{"formula": "RbGa(HPO3)2", "sg": "P-3m1", "xc": "r²SCAN", "r2SCAN electronic dielectric constant": 2.43}
{"formula": "vanadyl arsenate", "sg": "P4/n", "xc": "r²SCAN", "r2SCAN electronic dielectric constant": 4.45}
{"formula": "calcium ferrite-type NaScTiO4", "xc": "r²SCAN", "r2SCAN electronic dielectric constant": 4.53}
{"formula": "Ag2Si2O5", "sg": "Pc", "xc": "r²SCAN", "r2SCAN electronic dielectric constant": 3.16}
{"formula": "LaYAl2O6", "sg": "P2_1/c", "xc": "r²SCAN", "r2SCAN electronic dielectric constant": 4.11}
{"formula": "ordered Na0.5Li0.5ScO2", "sg": "R-3m", "xc": "r²SCAN", "r2SCAN electronic dielectric constant": 3.69}
{"formula": "LiNpO4", "sg": "Cmmm", "xc": "r²SCAN", "r2SCAN electronic dielectric constant": 5.73}
{"formula": "Cs2TiF6", "sg": "P-3m1", "xc": "r²SCAN", "r2SCAN electronic dielectric constant": 2.36}
{"formula": "BaGeCl4", "sg": "P2_1", "xc": "r²SCAN", "r2SCAN electronic dielectric constant": 3.55}
{"formula": "SiNF", "sg": "Pca2_1", "xc": "r²SCAN", "r2SCAN electronic dielectric constant": 2.73}
{"formula": "potassium iodide", "sg": "Cmcm", "xc": "r²SCAN", "r2SCAN electronic dielectric constant": 2.96, "observed": "KI (Fm-3m): electronic permittivity 2.62 (square of refractive index)"}
{"formula": "ordered Hg0.5Cd0.5O", "sg": "R-3m", "xc": "r²SCAN", "r2SCAN electronic dielectric constant": 5.14}
{"formula": "TaOI2", "sg": "C2/m", "xc": "r²SCAN", "r2SCAN electronic dielectric constant": 6.47}
{"formula": "Ca4CdO5", "sg": "I4/m", "xc": "r²SCAN", "r2SCAN electronic dielectric constant": 3.85}
{"formula": "PbHfSi2O8", "sg": "Pmma", "xc": "r²SCAN", "r2SCAN electronic dielectric constant": 4.16}
{"formula": "V2Si2O9", "sg": "P-3m1", "xc": "r²SCAN", "r2SCAN electronic dielectric constant": 2.79}
{"formula": "KCuSe", "sg": "P63/mmc", "xc": "r²SCAN", "r2SCAN electronic dielectric constant": 6.56}
{"formula": "rock-salt cesium chloride", "sg": "Fm-3m", "xc": "r²SCAN", "r2SCAN electronic dielectric constant": 2.37, "observed": "CsCl (Pm-3m): electronic permittivity 2.6 (square of refractive index)"}
{"formula": "lanarkite (monobasic lead sulfate)", "xc": "r²SCAN", "r2SCAN electronic dielectric constant": 3.81}
{"formula": "monocalcium aluminate", "sg": "P2_1/m", "xc": "r²SCAN", "r2SCAN electronic dielectric constant": 3.08}
{"formula": "beta-hafnium nitride iodide", "xc": "r²SCAN", "r2SCAN electronic dielectric constant": 6.22}
{"formula": "CsLi2(OH)3", "sg": "P2_1/m", "xc": "r²SCAN", "r2SCAN electronic dielectric constant": 2.55}
{"formula": "BiSCl", "sg": "Pnma", "xc": "r²SCAN", "r2SCAN electronic dielectric constant": 7.10}
{"formula": "CaAl2ThO6", "sg": "P2_1/m", "xc": "r²SCAN", "r2SCAN electronic dielectric constant": 4.02}
{"formula": "CuTcO4", "sg": "P-43m", "xc": "r²SCAN", "r2SCAN electronic dielectric constant": 8.00}
{"formula": "GaRhCl6", "sg": "Fdd2", "xc": "r²SCAN", "r2SCAN electronic dielectric constant": 4.01}
{"formula": "CsLi3F4", "sg": "P-62c", "xc": "r²SCAN", "r2SCAN electronic dielectric constant": 1.95}
{"formula": "PbBrF", "sg": "P4/nmm", "xc": "r²SCAN", "r2SCAN electronic dielectric constant": 4.82}
{"formula": "rhombohedral yttrium oxychloride", "xc": "r²SCAN", "r2SCAN electronic dielectric constant": 3.34}
{"formula": "YSc(PO4)2", "sg": "I-4m2", "xc": "r²SCAN", "r2SCAN electronic dielectric constant": 3.34}
{"formula": "kaolinite Al2Si2O5(OH)4", "xc": "r²SCAN", "r2SCAN electronic dielectric constant": 2.47}
{"formula": "MgMoO4·H2O", "sg": "C2/c", "xc": "r²SCAN", "r2SCAN electronic dielectric constant": 2.81}